First-principles data

When CuNaH2S2 [C2, #5] is calculated with DFT-PBEsol, the mean distance from the S site to its first shell of neighbours is 1.375 Å.

When ZrS3 [P21/m] is calculated with r²SCAN+D3(BJ), the mean distance from the S site to its first shell of neighbours is 2.461 Å.

We ran PBE+D3(BJ) on ZnNS3 [C2/m, #12] and found that its mean distance from the S site to its first shell of neighbours is 1.710 Å.

We ran rev-vdW-DF2 on Ge2BiSb3S8 [Cm, #8] and found that its mean distance from the S site to its first shell of neighbours is 2.893 Å.

When Ge2Bi2S5 [Cm, #8] is calculated with DFT (r2SCAN), the mean distance from the S site to its first shell of neighbours is 2.832 Å.

We ran DFT-PBEsol on NbTaS5 [Cm, #8] and found that its mean distance from the S site to its first shell of neighbours is 2.425 Å.

When Ge2Sb2S5 [Cm, #8] is calculated with DFT (r2SCAN), the mean distance from the S site to its first shell of neighbours is 2.778 Å.

We ran DFT-PBEsol on InAlGa2S6 [Cm] and found that its mean distance from the S site to its first shell of neighbours is 2.406 Å.

When SnGeSb4S8 [C2/m, #12] is calculated with rVV10, the mean distance from the S site to its first shell of neighbours is 2.837 Å.

When Hf2ZrNbS8 [P-4m2] is calculated with DFT-PBEsol (remark: doubtful: the result may have an error that comes from the set-up or the analysis), the mean distance from the S site to its first shell of neighbours is 2.858 Å.

We ran rev-vdW-DF2 on GaAsP2S6 [P21] and found that its mean distance from the S site to its first shell of neighbours is 2.131 Å.

We ran DFT-PBEsol on Mn5S8 [C2/m, #12] and found that its mean distance from the S site to its first shell of neighbours is 2.269 Å.

When InAlS3 [Cm] is calculated with PBE+D3(BJ), the mean distance from the S site to its first shell of neighbours is 2.547 Å.

We ran DFT (r2SCAN) on Al2LuScS6 [P2_1/c, #14] and found that its mean distance from the S site to its first shell of neighbours is 2.411 Å.

We ran DFT-PBEsol on GaAlP2S8 [C2, #5] and found that its mean distance from the S site to its first shell of neighbours is 2.057 Å.

When hafnium disulfide (HfS2) [P2_1/c, #14] is calculated with DFT-PBE, the mean distance from the S site to its first shell of neighbours is 2.612 Å.